Within SevenNet-0 (machine-learned potential), GeSi6C6Sn [R3m] is found to have a formation energy of 0.10 eV per atom.

Within DFT (PBEsol), Cd8S6TeSe [No. 6] is found to have a formation energy of -0.57 eV per atom.

BiSb5Se6Te3 [No. 156] was studied in optB88-vdW (remark: doubtful: it includes the strain energy of another functional's geometry), where its formation energy equals -0.19 eV per atom.

Within SevenNet-0 (machine-learned potential), A15 Ti3Ir [No. 223] is found to have a formation energy of -0.65 eV per atom.